[r²SCAN] rhombohedral Ga₂Ti₅N₃ (space group R-3m, No. 166), (01-18) facet: surface energy = 1.99 J/m²